Task: estimate the DFT-r2SCAN result for a (012)-oriented surface of Mn2Pd7Au3 (No. 69).
Answer: specific surface energy 1.48 J/m2

Q: What does DFT-r2SCAN give for a (10-10)-oriented surface of MnCu4In (No. 186)?
A: The specific surface energy is 1.42 J/m2.

Task: estimate the DFT-r2SCAN result for a (201)-oriented surface of Y2MgGe2 (No. 127).
Answer: specific surface energy 1.26 J/m2

Q: What does DFT-r2SCAN give for a (010)-oriented surface of K5BaTaP4 (No. 9)?
A: The specific surface energy is 0.28 J/m2.

Q: What does DFT-r2SCAN give for a (01-15)-oriented surface of RbW2O6 (No. 160)?
A: The specific surface energy is 0.62 J/m2.

Task: estimate the DFT-r2SCAN result for a (10-12)-oriented surface of La3BeAlS7 (No. 173) (remark: perhaps lowered by a distortion).
Answer: specific surface energy 0.64 J/m2

Task: estimate the DFT-r2SCAN result for the (21-30) surface of Zr7Pd3 (P63mc).
Answer: specific surface energy 1.67 J/m2

Q: What does DFT-r2SCAN give for a (010)-oriented surface of Sc2WRu3 (No. 65)?
A: The specific surface energy is 1.98 J/m2.

Task: estimate the r2SCAN+rVV10 result for a (20-1)-oriented surface of ordered CuAlTe1.5Se0.5 (No. 5).
Answer: specific surface energy 0.58 J/m2

Q: What does DFT-r2SCAN give for a (211)-oriented surface of VRh4Pt4 (No. 139)?
A: The specific surface energy is 2.48 J/m2.

Task: estimate the DFT-r2SCAN result for the (041) surface of Mn2Ni5Ge (Pbam).
Answer: specific surface energy 1.84 J/m2

Task: estimate the r2SCAN+rVV10 result for a (211)-oriented surface of HoRuGa3 (No. 221) (remark: perhaps lowered by a distortion).
Answer: specific surface energy 1.80 J/m2